{"formula": "trigonal CaLa2GeCl4", "sg": "No. 164", "xc": "r²SCAN with spin-orbit coupling", "r2SCAN+SOC band gap [eV]": 0.55}
{"formula": "hexagonal Sc4AgC2I", "sg": "No. 187", "xc": "r²SCAN+rVV10", "crystallographic density Dx [g/cc]": 5.12, "E_hull (compound itself excluded from the hull) [meV per atom]": 50, "cohesion energy [eV atom⁻¹]": 5.29, "D(EF) [per eV per atom]": 0.48}
{"formula": "hexagonal Lu2Y3Si3", "sg": "No. 193", "xc": "DFT-r2SCAN", "V/N [Å³/atom]": 24}
{"formula": "tetragonal LiTlI2", "sg": "No. 140", "xc": "r²SCAN+rVV10", "magnetization M [Bohr magnetons per atom]": 0.0}